Simulation summary

PBE0-D3(BJ)//ωB97X-D3(BJ) predicts that electron ionization of gaseous GaCl3(OH2) with neutral loss of GaCl3 to leave H2O⁺ and 2 free electrons (remark: not checked against measurements) has a thermodynamic energy threshold E_thr at 0 K of 13.18 eV. B2GP-PLYP-D3(BJ)//ωB97X-D3(BJ) gives the gas-phase ion-pair formation e⁻ + Br2 → Br⁺ + Br⁻ + e⁻ (parent molecule: bromine) (remark: not checked against measurements) a thermodynamic energy threshold E_thr at 0 K of 10.23 eV. r2SCAN-D4//ωB97X-D3(BJ) gives electron attachment to an isolated YCl2(SH) molecule with dissociation into neutral YCl2 and the SH⁻ anion (remark: not checked against measurements) a thermodynamic energy threshold E_thr at 0 K of 1.79 eV. B2GP-PLYP-D3(BJ)//ωB97X-D3(BJ) predicts that the gas-phase dissociative electron attachment e⁻ + B(CH2tBu)Cl2 → B(CH2tBu)Cl + Cl⁻ (remark: not checked against measurements) has a thermodynamic energy threshold E_thr at 0 K of 1.56 eV. PBE0-D3(BJ)//ωB97X-D3(BJ) gives the gas-phase electron-impact dissociative ionization e + InOF → InF⁺ + O + 2e (remark: not checked against measurements) a thermodynamic energy threshold E_thr at 0 K of 11.80 eV. CCSD(T)//ωB97X-D3(BJ) gives the gas-phase ion-pair formation e⁻ + ScCl2(NHMe) → ScCl2⁻ + NHMe⁺ (rearranged) + e⁻ (remark: not checked against measurements; spin-contaminated) a thermodynamic energy threshold E_thr at 0 K of 8.69 eV. ωB97M-V//ωB97X-D3(BJ) gives the gas-phase ion-pair formation e⁻ + GaMe2(OH2) → GaMe2⁻ + H2O⁺ + e⁻ (remark: not checked against measurements) a thermodynamic energy threshold E_thr at 0 K of 11.79 eV. B2GP-PLYP-D3(BJ)//ωB97X-D3(BJ) gives the gas-phase dissociative ionization e⁻ + Sc(OMe)3 → Sc(OMe)2 + OCH3⁺ (rearranged) + 2 e⁻ (remark: not checked against measurements) a thermodynamic energy threshold E_thr at 0 K of 12.09 eV. ωB97M-V//ωB97X-D3(BJ) predicts that the gas-phase electron-impact dissociative ionization e + SbFCl → SbCl⁺ + F + 2e (remark: not checked against measurements) has a thermodynamic energy threshold E_thr at 0 K of 12.71 eV. ωB97M-V//ωB97X-D3(BJ) gives the gas-phase dissociative ionization e⁻ + GaMe2(SiMe3) → GaMe(SiMe3) + CH3⁺ + 2 e⁻ (remark: not checked against measurements) a thermodynamic energy threshold E_thr at 0 K of 12.86 eV. ωB97M-V//ωB97X-D3(BJ) predicts that the gas-phase ion-pair formation e⁻ + AlMe(NiPr2) → AlMe⁺ + NiPr2⁻ + e⁻ (remark: not checked against measurements) has a thermodynamic energy threshold E_thr at 0 K of 9.15 eV. ωB97M-V//ωB97X-D3(BJ) gives the gas-phase dissociative electron attachment e⁻ + TaCl4(StBu) → TaCl4 + StBu⁻ (remark: not checked against measurements) a thermodynamic energy threshold E_thr at 0 K of 0.54 eV. ωB97M-V//ωB97X-D3(BJ) gives the gas-phase electron-impact dissociative ionization AuO + e⁻ → O⁺ + Au + 2e⁻ (remark: not checked against measurements; includes a large, rough spin-orbit shift) a thermodynamic energy threshold E_thr at 0 K of 15.94 eV. CCSD(T)//ωB97X-D3(BJ) predicts that the gas-phase ion-pair formation e⁻ + InH(OH) → InH⁺ + OH⁻ + e⁻ (remark: not checked against measurements) has a thermodynamic energy threshold E_thr at 0 K of 8.65 eV. B2GP-PLYP-D3(BJ)//ωB97X-D3(BJ) gives the gas-phase dissociative electron attachment e⁻ + BH2(tBu) → BH2⁻ + tBu (remark: not checked against measurements; a ground state's spin is unsure) a thermodynamic energy threshold E_thr at 0 K of 3.83 eV. CCSD(T)//ωB97X-D3(BJ) gives the gas-phase ion-pair formation e⁻ + MoCpCl → MoCl⁺ + Cp⁻ + e⁻ (remark: not checked against measurements) a thermodynamic energy threshold E_thr at 0 K of 10.37 eV. r2SCAN-D4//ωB97X-D3(BJ) predicts that the gas-phase DI process e⁻ + TaCl2(NH2) → 2e⁻ + TaCl2⁺ + NH2 (remark: not checked against measurements; a ground state's spin is unsure) has a thermodynamic energy threshold E_thr at 0 K of 12.08 eV. CCSD(T)//ωB97X-D3(BJ) gives the gas-phase dissociative electron attachment e⁻ + GaH(OtBu) → GaH⁻ + OtBu (remark: not checked against measurements) a thermodynamic energy threshold E_thr at 0 K of 2.37 eV. PBE0-D3(BJ)//ωB97X-D3(BJ) gives the gas-phase dissociative ionization e⁻ + n-C3F7I → n-C3F7 + I⁺ + 2 e⁻ (parent molecule: heptafluoro-1-iodopropane) a thermodynamic energy threshold E_thr at 0 K of 12.46 eV. PBE0-D3(BJ)//ωB97X-D3(BJ) gives the gas-phase dissociative electron attachment e⁻ + TaCl4(OEt) → TaCl3(OEt) + Cl⁻ (remark: not checked against measurements) a thermodynamic energy threshold E_thr at 0 K of 0.38 eV. B2GP-PLYP-D3(BJ)//ωB97X-D3(BJ) predicts that the gas-phase electron-impact dissociative ionization e + CHCl2Br → CHClBr⁺ + Cl + 2e (remark: this method's mean absolute error is over its lab check's limit) has a thermodynamic energy threshold E_thr at 0 K of 11.21 eV. B2GP-PLYP-D3(BJ)//ωB97X-D3(BJ) gives the gas-phase dissociative ionization e⁻ + Si(NEt2)(OMe)3 → Si(OMe)3⁺ + NEt2 + 2 e⁻ (remark: not checked against measurements) a thermodynamic energy threshold E_thr at 0 K of 10.32 eV. ωB97M-V//ωB97X-D3(BJ) gives the appearance of F⁺ from gaseous CH2FCF2 under electron impact (co-products: CH2FCF + 2 e⁻) (parent molecule: 1,1,2-trifluoroethyl radical) (remark: not checked against measurements) a thermodynamic energy threshold E_thr at 0 K of 21.96 eV. B2GP-PLYP-D3(BJ)//ωB97X-D3(BJ) gives the gas-phase dissociative electron attachment e⁻ + P(SiH3)3 → P(SiH3)2⁻ + SiH3 (remark: not checked against measurements) a thermodynamic energy threshold E_thr at 0 K of 0.88 eV. CCSD(T)//ωB97X-D3(BJ) predicts that the gas-phase dissociative electron attachment e⁻ + B2Cl4 → BCl2⁻ + BCl2 (parent molecule: diboron tetrachloride) (remark: not checked against measurements) has a thermodynamic energy threshold E_thr at 0 K of 2.88 eV. r2SCAN-D4//ωB97X-D3(BJ) predicts that the gas-phase ion-pair formation e⁻ + BMe(OtBu) → BMe⁺ + OtBu⁻ + e⁻ (remark: not checked against measurements) has a thermodynamic energy threshold E_thr at 0 K of 11.60 eV. PBE0-D3(BJ)//ωB97X-D3(BJ) predicts that the gas-phase dissociative ionization e⁻ + TiO(OH) → TiO + OH⁺ + 2 e⁻ (remark: not checked against measurements) has a thermodynamic energy threshold E_thr at 0 K of 17.40 eV. CCSD(T)//ωB97X-D3(BJ) predicts that the appearance of O⁺ from gaseous IrO2F under electron impact (co-products: IrOF + 2 e⁻) (remark: not checked against measurements; some of this molecule's thresholds have a large triples correction) has a thermodynamic energy threshold E_thr at 0 K of 17.78 eV. B2GP-PLYP-D3(BJ)//ωB97X-D3(BJ) predicts that O⁻ production by DEA to gas-phase FeOCl2 with FeCl2 as the neutral fragment (remark: not checked against measurements; spin-contaminated) has a thermodynamic energy threshold E_thr at 0 K of -0.08 eV. PBE0-D3(BJ)//ωB97X-D3(BJ) predicts that the gas-phase DI process e⁻ + Te(SiH3)Cl → 2e⁻ + TeCl⁺ + SiH3 (remark: not checked against measurements) has a thermodynamic energy threshold E_thr at 0 K of 11.33 eV. ωB97M-V//ωB97X-D3(BJ) predicts that the gas-phase dissociative electron attachment e⁻ + FeS → Fe⁻ + S (remark: not checked against measurements) has a thermodynamic energy threshold E_thr at 0 K of 2.91 eV. B2GP-PLYP-D3(BJ)//ωB97X-D3(BJ) gives the gas-phase dissociative electron attachment e⁻ + Ge(OH)(hfac) → Ge(hfac) + OH⁻ (hfac: hexafluoroacetylacetonato) (remark: not checked against measurements) a thermodynamic energy threshold E_thr at 0 K of 2.12 eV.